First-principles data

At the PBEsol level, a Cd_Au center in GaAu2MgBa (I-4m2) (substituted fraction x = 1/10) shows a substitution energy of 0.92 eV.